Calculated properties

At the r²SCAN+rVV10 level, P2S7SmTl2 in C2/c, #15 shows a heat of formation of -0.90 eV per atom. According to r²SCAN+rVV10, In2S5Zn2 in P6_3mc, #186 has a me* of 0.19 mₑ.